Y₂Pd₄AlGe₃ (No. 115); r2SCAN; interband part of Im ε(ω) at a photon energy of 3 eV: 8.1; interband part of Im ε(ω) at a photon energy of 5 eV: 7.0
NaGeO(PO₄) (No. 15); r2SCAN; V/N: 10 A^3/atom
PrMgRh (No. 62); r2SCAN; ratio of absorption cross-section to particle volume for a small sphere suspended in water at wavelengths of 400 to 700 nm: 13 μm²/μm³; ratio of absorption cross-section to particle volume for a small sphere suspended in water at wavelengths of 700 to 1350 nm: 5.8 μm²/μm³
W₅Mo₇ (No. 10); r2SCAN; C44: 140 GPa; C55: 155 GPa; C66: 156 GPa; C15: 0.1 GPa; C25: 22.6 GPa; C35: -22.3 GPa
CmH₂Cl (No. 164); r2SCAN+rVV10; formation enthalpy: -1.3 eV per atom
K₄Mn₃SnCl₁₂ (No. 229); r2SCAN+U+rVV10; nearest-neighbour Mn–Cl distance: 2.42 Å; nearest-neighbour Sn–Cl distance: 2.70 Å; nearest-neighbour K–Cl distance: 3.62 Å
BaGeTeO₆ (No. 149); r2SCAN; occupation n_5s per Te atom: 0.7; barycentre of the filled part of the Te 5s band referenced to the valence band edge E_v: -9.01 eV; occupation n_5p per Te atom: 1.3; barycentre of the filled part of the Te 5p band referenced to the valence band edge E_v: -4.64 eV; occupation n_2p per O atom: 5.1; barycentre of the filled part of the O 2p band referenced to the valence band edge E_v: -1.86 eV
SrGd₂Al₂O₇ (No. 139); r2SCAN; m_h (∥ ab): 1.4 m_e; effective hole mass along the crystallographic c axis: 3.2 m_e
PdTiTe₂ (No. 14); r2SCAN+rVV10; nearest-neighbour Pd–Te distance: 2.62 Å; nearest-neighbour Pd–Ti distance: 2.74 Å
YCo₂ (No. 191); r2SCAN; unscreened Drude plasma frequency ħω_p: 2.52 eV; smallest principal Drude plasma energy ħω_p: 1.17 eV; ħω of the lowest plasmon: 13.40 eV; total solar absorptance of an opaque surface: 44 %; visible light transmission (VLT) through a 10 nm film: 15 %; spectral width of the hyperbolic regime: 0.00 eV
Li₂PdP₄O₁₂ (No. 2); r2SCAN; V_zz at the Li nucleus: 0.08 ×10²¹ V/m²; EFG asymmetry parameter η at the Li site: 0.41; size of the Li NMR quadrupolar coupling C_Q: 0.077 MHz; highest NQR transition frequency for Li: 0.040 MHz
SrYZn₄ (No. 191); r2SCAN; ratio of absorption cross-section to particle volume for a small sphere suspended in water at wavelengths of 400 to 700 nm: 24 μm²/μm³; ratio of absorption cross-section to particle volume for a small sphere suspended in water at wavelengths of 700 to 1350 nm: 5.2 μm²/μm³
Y₄SiCBi (No. 63); r2SCAN; G: 42.7 GPa; elastic modulus: 107 GPa; negative ratio of transverse to axial strain: 0.26; density ρ: 5.71 g/cc; bulk modulus (K): 73.9 GPa; universal elastic anisotropy index: 0.89
Ca₂RhPuO₆ (No. 14); r2SCAN+U; net spin moment: 0.3 μ_B/atom
copper(I) tetracyanoborate (CuBC₄N₄) (No. 215); r2SCAN; occupation n_2p per N atom: 3.6; barycentre of the filled part of the N 2p band referenced to the valence band edge E_v: -4.82 eV
MAX-phase V₂GaN; r2SCAN; interband part of Im ε(ω) at a photon energy of 3 eV: 16; interband part of Im ε(ω) at a photon energy of 5 eV: 13
Hf₄Mn₃Co (No. 10); r2SCAN; electronic DOS at the Fermi energy: 0.73 per eV per atom
Sr2FeSbO6 (C2/m); r2SCAN+U shifted to the HSE06 gap; static refractive index n(0): 2.02; optical permittivity ε_opt: 4.08; n at 589 nm: 2.08; long-wavelength refractive-index anisotropy: 0.018; Δn at 589 nm: 0.020; constringence: 22
Pd₈Pt₂Sn (No. 12); r2SCAN; unscreened Drude plasma frequency ħω_p: 3.97 eV; smallest principal Drude plasma energy ħω_p: 3.63 eV; ħω of the lowest plasmon: 22.10 eV; plasmonic figure of merit −ε′/ε″ at 633 nm: 0.77; total solar absorptance of an opaque surface: 27 %; visible light transmission (VLT) through a 10 nm film: 23 %
PdCu3Au4 (P4/mmm); r2SCAN; interband part of Im ε(ω) at a photon energy of 3 eV: 8.0; interband part of Im ε(ω) at a photon energy of 5 eV: 4.9
CrRh₄CuIn₂ (No. 123); r2SCAN; V/N: 15 A^3/atom
K2CeSbSe4 (P2/m); r2SCAN+rVV10; nearest-neighbour Sb–Se distance: 2.90 Å; nearest-neighbour Ce–Se distance: 2.97 Å; nearest-neighbour K–Se distance: 3.27 Å
Mn₂TeO₆ (No. 57); r2SCAN+U; 300 K effective density of valence-band states N_V: 1.2e+20 cm⁻³; spacing between the uppermost valence band and the next one of like spin: 0.00 eV; absolute VBM↑–VBM↓ separation: 1.12 eV
Ni₅RhPt₆ (No. 71); r2SCAN; V_zz at the Rh nucleus: 2.40 ×10²¹ V/m²; EFG asymmetry parameter η at the Rh site: 0.92